According to r²SCAN+rVV10, Y2MnBBi [Cmmm] has a computed band gap of 0.00 eV.
At the GGA-PBEsol level, Ti4Mn6AlGe [P-3m1] shows a computed band gap of 0.00 eV.
At the HSE06 level, CdGeBi2 [I-42d] shows a computed band gap of 0.00 eV.
At the HSE06 level, HgGaTe2I [Cm] shows a computed band gap of 1.66 eV.
At the HSE06 level, Pb6CuTi5O17 [P4mm] shows a computed band gap of 2.61 eV.
When As2O3 (P21/c) is measured, the band gap is 4.0 eV (monoclinic). At the evGW0 level, claudetite I (arsenious oxide) shows a computed band gap of 6.29 eV.
At the r²SCAN level, BaLa5Ga3 [Pnma] (no spin) shows a computed band gap of 0.00 eV.
At the r²SCAN level, Nb2HgZn2Al2Si2 [P21/m] shows a computed band gap of 0.00 eV.